First-principles data

Compound; Symmetry; System; experiment; Functional; Remark; Surface energy per unit area [J/m2]
Ta11Nb; Cmmm; (010) surface, 13.9 Å film; -; optPBE-vdW; doubtful: it includes the strain energy of another functional's geometry; 2.5
(010)-oriented NaNiO₂ surface; P2₁/c; 7.5 Å film; -; MACE-MPA-0 (machine-learned potential); -; 1.2
(100)-oriented ScMnSi surface; P4/nmm; 7.5 Å film; -; DFT-HSE06; doubtful: it includes the strain energy of another functional's geometry; 1.7
Co2Ni7; P-31m; (11-20) surface, 6.4 Å film; -; DFT (LDA); doubtful: it includes the strain energy of another functional's geometry; 3.2
(311)-oriented fluorite CaF₂ surface; -; 11.4 Å film; CaF2 (Fm-3m): surface energy = 0.45 J/m² (298 K); SevenNet-0+D3(BJ) (machine-learned potential); -; 1.2
YScNi2Zn; Imm2; (100) surface, 10.3 Å film; -; DFT-PBEsol; -; 1.6
(100)-oriented SrCuNiP₂ surface; I-4m2; 10.0 Å film; -; DFT (LDA); doubtful: it includes the strain energy of another functional's geometry; 1.2
(010)-oriented RbVO₃ surface; Pbcm; 22.6 Å film; -; DFT-r2SCAN; -; 0.3
CaIrNiP2; I-4m2; (100) surface, 9.9 Å film; -; DFT-r2SCAN; -; 1.0
Ag5Sn; Cmmm; (100) surface, 4.2 Å film; -; PET-OMat-S (machine-learned potential); -; 0.7
(110)-oriented Ca₂AuGa surface; P4/mmm; 10.1 Å film; -; DFT-HSE06; doubtful: it includes the strain energy of another functional's geometry; 0.6
HfNi6Ge6; P6/mmm; (10-11) surface, 11.4 Å film; -; BEEF-vdW; doubtful: it includes the strain energy of another functional's geometry; 1.2
(11-20)-oriented ordered Mg₀.₂Zn₀.₈S₀.₈Te₀.₂ surface; R3m; 3.9 Å film; -; DFT-r2SCAN; -; 0.3
(100)-oriented TiIr₂ surface; Cmmm; 7.7 Å film; -; DFT (LDA); doubtful: it includes the strain energy of another functional's geometry; 3.8
(100)-oriented TiFe₂Al₅ surface; I4/mmm; 9.8 Å film; -; DFT (LDA); doubtful: it includes the strain energy of another functional's geometry; 2.2
Ga2BN3; Imm2; (100) surface, 8.8 Å film; -; DFT-HSE06; doubtful: it includes the strain energy of another functional's geometry; 1.4
(11-20)-oriented ordered Hf₀.₅Ti₁.₅CAs surface; P3m1; 6.4 Å film; -; DFT-PBEsol; -; 2.3
(11-20)-oriented TlCdSbCl₆ surface; P312; 13.7 Å film; -; PET-OMat-S (machine-learned potential); -; 0.1
(100)-oriented AcHO₂ surface; P2₁/m; 13.0 Å film; -; r²SCAN+D3(BJ)-ATM; doubtful: it includes the strain energy of another functional's geometry; 0.6
Sc2Mn3Ge; P63/mmc; (10-10) surface, 12.7 Å film; -; DFT-PBEsol; -; 2.2
(010)-oriented Cs₂TlAs surface; P2₁/m; 7.5 Å film; -; PET-OMat-S (machine-learned potential); -; 0.2
(100)-oriented Au₂Cu₈Ge surface; C2/m; 12.6 Å film; -; DFT-r2SCAN; -; 1.2
(11-20)-oriented SrCaNF surface; R3m; 10.8 Å film; -; r²SCAN+SOC; -; 1.1
PtPd4Ni4; I4/mmm; (110) surface, 11.3 Å film; -; DFT-HSE06; doubtful: it includes the strain energy of another functional's geometry; 1.1